Computed values

| Compound | Symmetry | Case | Theory | Remark | Result |
|---|---|---|---|---|---|
| rhombohedral LaAlO3 | R-3c, #167 | Mg-N pair (Mg_Al–N_O), ground-state structure at each charge state q | DFT (r2SCAN) | rough, as the host's stress is far from linear; not checked against measurements | dε(+3/+2)/dP, referenced to the VBM -2 meV/GPa; pressure dependence of the (+3/+2) level depth below EC, d(EC − ET)/dP -4 meV/GPa |
| HfO2 | Pca2_1, #29 | F-Sr pair (F_O–Sr_Hf), charge 0, spin 1/2, on the O site with 3 Hf at a mean 2.10 Å, about C1 symmetry, nucleus: O with 1 O at 2.07 Å and 4 Hf at 2.17 to 2.33 Å, 2.07 Å from the atom with the most spin | r2SCAN on HSE06 geometries | this charge is never the stable one; the electron may be partly the host's own | eQV_zz/h at the ¹⁷O nucleus -5.34 MHz; Voronoi atomic spin population ρ 0.353 electrons |
| reaction HI* → H* + I* on Ni-terminated δ-Ni2Si(100) (axes b < a < c) precovered with 6.7 I per nm² | - | slab area 1.05 × 10⁻¹⁴ cm² per cell | rev-vdW-DF2 | not checked against measurements | reaction energy for separately adsorbed reactants and products -0.69 eV |
| β-Si3N4(0001) surface with 6.0 NH2/nm² and 6.0 NH/nm² | - | reaction N-H* + AlH3(NMe3) → N-AlH2(NMe3)* + H2 (first ligand exchange), simulation box cross-sectional area: 1.50 nm2 | HSE06-D3(BJ)//r2SCAN+rVV10 | r2SCAN+rVV10 missed its lab check on barriers | activation energy Ea measured from the adsorbed state 1.13 eV; relative energy of the TS (separated reactants = 0) 0.24 eV; back-reaction barrier from the surface-bound products 1.41 eV |
| clean (001) surface of monoclinic ZrO2 | - | ordered monolayer of the thiol C6H6S (R-SH → RS* + H*, R = phenyl, H* on a surface anion) | rev-vdW-DF2 | not checked against measurements; the surface may rebuild to a lower form; a small difference, which magnifies errors | differential reaction energy per molecule from 2.48 to 3.73 molecules/nm² (negative = favorable) -1.2 eV |
| α-cristobalite SiO2(101) slab bearing 4.9 single silanols (≡Si-OH) per square nanometer of surface | - | band of the O-C stretch of CH3 bonded to O (one mode per cell) at the reacting site after the step O-HfCl3* + MeOH → O-HfCl2(OMe)* + HCl (earlier: HfCl4 binds at O-H and loses Cl as HCl), computational cell 1.6 nm² in area | r2SCAN+rVV10 | the product may have lower forms | mean internuclear distance r of the bonds taking part in the stretch 1.418 angstrom; longitudinal Cartesian force constant between the bonded atoms 20.4 eV/Å²; relative weight of the specified vibration in the band 72 % |
| mixed H/F-terminated Ge(100)-(2×1), made from the one-H-per-dimer-atom surface by replacing 0.8 H per nm² with F | - | periodic surface cell, 1.28 nm² in area | r2SCAN+rVV10 | - | average Bader charge on added F atoms coordinated to 1 Ge -0.72 e; mean F-Ge bond length for added F bonded to 1 Ge 1.760 angstrom |
| aqueous [Ge(C9H6NO)(OH)4]⁻ | - | octahedral, singlet, ligand bound by 1 phenolic O and 1 ring N; ligand, in any protonation state: 8-hydroxyquinolinate | ωB97M-V/SMD//B3LYP-D4 with no outer waters | - | HOMO energy -7.886 eV; lowest unoccupied MO energy (orbital may be spatially diffuse) 0.174 eV; continuum solvation energy -319.8 kJ mol⁻¹; dipole moment about the center of mass 16.29 D |
| 2H-WSe2 | - | P-vacancy pair (P_Se–v_W), 2H polytype, at the measured lattice, charge -1, Cs symmetry, local vibrational mode: the 2nd highest of 2 | DFT (r2SCAN) | the ground state's spin is unsure | fractional contribution of the defect's phosphorus atom to the kinetic energy of the mode 0.77; kinetic energy fraction of the mode localized on the larger contributor of the 2 W neighbors at 2.42 Å from the defect P 0.09; mode KE fraction on one W at 2.42 Å from defect P (lower of 2 values) 0.09; fraction of the mode's kinetic energy on a Se atom 2.33 Å from the defect's P atom 0.03; angle between the c axis and the displacement of the defect P atom 89 deg |
| the reaction Cu(hfac)2(g) + 4 Al(CH3)2Cl(g) → CuAl(s) + 2 Al(hfac)Cl2(g) + Al(CH3)3(g) + 5 CH3(g) | - | hfac: hexafluoroacetylacetonate | ωB97M(2) with measured sublimation enthalpies and rev-vdW-DF2's formation energy of the solid | the same calculation in ωB97M-V missed its lab check | ΔH_rxn(298 K) 4.11 eV |
| Cl at the coincidence interface of Mo(110) with two sheets of graphene | - | one solute atom per 1.12 nm², matched at 16:22 surface cells, rotated by 6.2°, graphene strained by -0.1% and -2.6% | rev-vdW-DF2 | the same calculation in r2SCAN missed its lab check; an idealized interface, with no sites tried inside the graphene; a lower, rearranged form isn't counted | Rice-Wang strengthening energy per solute atom (positive = strengthening, negative = embrittling), solute remaining on the Mo surface -2.56 eV |
| antipolar orthorhombic (Pbca) Hf0.25Zr0.75O2 with Ga on 12.5% of the cation sites and compensating vacancies on 3.12% of the O sites | - | stress-free, one quasi-random Zr21Hf7Ga4O62 cell | r2SCAN+rVV10 | not checked against measurements | shortest pseudocubic lattice parameter 5.030 angstrom; bpc (apc ≤ bpc ≤ cpc) 5.062 angstrom; largest of the three pseudocubic cell lengths 5.187 angstrom |
| antimony interstitial in amorphous SiBCN with 8% hydrogen | - | averaged over cells with only the lowest-energy site of each counted | HSE06 on r2SCAN geometries | not checked against measurements; the glass is a bond-switching model; the guest binds to a flaw of the glass in some cells; charge or spin leaves the guest in some cells; an electronic state is unsure | transition level ε(3+/+) measured from the VBM 1.07 eV; transition level ε(0/-) measured from the VBM 2.21 eV |
| β-Ga2O3 | C2/m | Al on Ga's site next to Ca on Ga's site, charge 0, spin 1/2, on the Ga site with 6 O at a mean 2.00 Å and the Ga site with 6 O at a mean 2.00 Å, about C1 symmetry, nucleus: Ga with 4 O at 1.81 to 1.92 Å, 1.92 Å from the atom with the most spin | PBEsol on HSE06 geometries | - | CQ(⁶⁹Ga) 31.0 MHz; Voronoi atomic spin population ρ -0.003 electrons |
| a-In-Zn-O (cation ratio In:Zn = 1:3) | - | Zn atom (bonded to 5 O at 1.96 to 2.16 Å), pristine, quenched model 6 | HSE06 on r2SCAN geometries | such values missed their lab check; a learned potential made the glass | electric quadrupole interaction constant C_Q(⁶⁷Zn) 25.5 MHz |
| hexagonal La2O3 | P-3m1, #164 | Mn at the La position, charge -1, spin 5/2, about C3v symmetry, nucleus: La with 7 O at 2.39 to 2.73 Å, 5.83 Å from the atom with the most spin, mean of 3 alike | hybrid DFT (HSE06) | hardly checked against measurements for such a metal; the isotropic part lacks core polarization | A_iso(¹³⁹La) 0.35 MHz; anisotropic ¹³⁹La hyperfine coupling constant b (A∥ = a + 2b) 0.11 MHz |
| Al(CH3)(ads) on Rh(100) | - | slab area 1.16 × 10⁻¹⁴ cm² per cell | rev-vdW-DF2 | not checked against measurements | adsorbate formation energy averaged over the layer, 0.9 nm⁻², with chemical potentials set by Al(s), CH4(g) and H2(g) -1.75 eV; adsorbate formation energy averaged over the layer, 6.9 nm⁻², with chemical potentials set by Al(s), CH4(g) and H2(g) -1.94 eV; adsorbate formation energy averaged over the layer, 8.6 nm⁻², with chemical potentials set by Al(s), CH4(g) and H2(g) -1.77 eV; adsorbate formation energy averaged over the layer, 10.3 nm⁻², with chemical potentials set by Al(s), CH4(g) and H2(g) -1.50 eV |
| wurtzite GaN alloyed with Ca and Ti at 16.7% and 16.7% of the cation sites, respectively | - | (0001) film, 0% biaxial strain, one Ga32Ca8Ti8N48 SQS, lowest-barrier unconstrained switching path found, 48 f.u. | HSE06 on r2SCAN+rVV10 geometries | - | theoretical VBM–CBM gap (at the transition state) 2.43 eV |
| Mo2N | I4_1/amd, #141 | free-standing (101) slab, 1.12 nm thick,, 18-layer slab, Mo-terminated on both sides, surface layer 0.94 Å above the next Mo/N layer before relaxation | RPBE on rescaled r2SCAN geometries | this method missed its lab check on elements' work functions | work function 3.73 eV |
| gas-phase dissociative ionization e⁻ + SbH(NEtMe)2 → Sb(NEtMe)2⁺ + H + 2 e⁻ | - | - | CCSD(T)//ωB97X-D3(BJ) | not checked against measurements | 0 K thermochemical limit for the reaction 8.56 eV |
| amorphous oxide with a metal composition of In:Ga:Zn = 1:2:1 | - | In atom (bonded to 5 O; 3.27 Å from the defect) at an O vacancy holding one H (charge +1; as H on metal; the missing O was bonded to 1 In and 2 Ga; nearest metals Ga at 1.8 Å, In at 2.3 Å, Zn at 2.8 Å, Zn at 2.8 Å and Zn at 3.1 Å) | DFT (r2SCAN) | not checked against measurements; a learned potential made the glass; without the cell's charged background, about 0.2 eV higher per unit of positive charge; with the core hole its sign may differ | In 1s XPS binding energy shift (initial-state approximation) referenced to the mean of all In sites in the defect-free film -0.12 eV; initial-state ΔBE(In 1s) vs. the same atom without the defect -0.08 eV |
| gaseous MoFCl | - | name: chlorofluoromolybdenum | G0W0@ωB97X-D3(BJ)//ωB97X-D3(BJ) | not checked against measurements | binding energy of occupied level 13 counted down from the HOMO, degenerate levels counted once 35.2 eV |
| GaN | - | In-Mn pair (In_Ga–Mn_Ga), charge +1, spin 3/2, about C1 symmetry, nucleus: In with 4 N at 2.09 to 2.16 Å, part of the defect, 3.21 Å from the atom with the most spin | r2SCAN on HSE06 geometries | the isotropic part lacks core polarization | A_iso(¹¹⁵In) 35.4 MHz; ¹¹⁵In dipolar hyperfine coupling T (A∥ = A_iso + 2T) 1.49 MHz |
| bare rutile SnO2(110) slab | - | etch step ClF3(g) → ClF2 (on 1 O) + F (on 1 Sn) (ClF3 breaking its Cl-F bond), simulation box with 1.29 nm² in-plane area | HSE06-D3(BJ)//r2SCAN+rVV10 | not checked against measurements; sensitive to the slab's thickness | initial-state adsorption energy Ead (negative for binding) -0.97 eV; reaction energy from separated reactants to product -2.23 eV |